Simulation summary

AlH3I adsorbed on the Cu(111) surface was studied in rev-vdW-DF2 (remark: a bond is so stretched that an adsorbate may be little more than its pieces; some starts fell apart, so it may be short-lived), where its shortest bond from adsorbate Al to surface Cu equals 2.42 Å, its shortest bond from adsorbate H to surface Cu equals 1.64 Å, its shortest bond from adsorbate I to surface Cu equals 2.83 Å, its longest Al-H bond length within the adsorbate equals 1.76 Å and its Al-I bond length within the adsorbate equals 2.79 Å.